Computed values

gaseous GaBr3(thf), name: tribromo(tetrahydrofuran)gallium | G0W0@ωB97X-D3(BJ)//ωB97X-D3(BJ) (remark: not checked against measurements) | binding energy of occupied level 20, counted from the highest, with levels of like energy grouped: 23.8 eV | binding energy of occupied level 21, counted from the highest, with levels of like energy grouped: 25.1 eV | binding energy of occupied level 22, counted from the highest, with levels of like energy grouped: 26.2 eV | binding energy of occupied level 23, counted from the highest, with levels of like energy grouped: 27.0 eV | binding energy of occupied level 24, counted from the highest, with levels of like energy grouped: 27.0 eV | binding energy of occupied level 25, counted from the highest, with levels of like energy grouped: 27.2 eV
gaseous InMe2(Me-amd), name: (N,N'-dimethylacetamidinato)dimethylindium | G0W0@ωB97X-D3(BJ)//ωB97X-D3(BJ) (remark: not checked against measurements) | binding energy of occupied level 20, counted from the highest, with levels of like energy grouped: 23.2 eV | binding energy of occupied level 21, counted from the highest, with levels of like energy grouped: 23.4 eV | binding energy of occupied level 22, counted from the highest, with levels of like energy grouped: 23.7 eV | binding energy of occupied level 23, counted from the highest, with levels of like energy grouped: 26.4 eV | binding energy of occupied level 24, counted from the highest, with levels of like energy grouped: 28.9 eV
gaseous ZnEt2(SMe2), name: (dimethyl sulfide)diethylzinc | G0W0@ωB97X-D3(BJ)//ωB97X-D3(BJ) (remark: not checked against measurements) | binding energy of occupied level 20, counted from the highest, with levels of like energy grouped: 19.3 eV | binding energy of occupied level 21, counted from the highest, with levels of like energy grouped: 19.4 eV | binding energy of occupied level 22, counted from the highest, with levels of like energy grouped: 20.1 eV | binding energy of occupied level 23, counted from the highest, with levels of like energy grouped: 23.3 eV | binding energy of occupied level 24, counted from the highest, with levels of like energy grouped: 25.5 eV
gaseous SiF3(NHtBu), name: (tert-butylamino)trifluorosilane | G0W0@ωB97X-D3(BJ)//ωB97X-D3(BJ) (remark: not checked against measurements) | binding energy of occupied level 20, counted from the highest, with levels of like energy grouped: 22.9 eV | binding energy of occupied level 21, counted from the highest, with levels of like energy grouped: 25.0 eV | binding energy of occupied level 22, counted from the highest, with levels of like energy grouped: 28.4 eV | binding energy of occupied level 23, counted from the highest, with levels of like energy grouped: 37.4 eV | binding energy of occupied level 24, counted from the highest, with levels of like energy grouped: 38.2 eV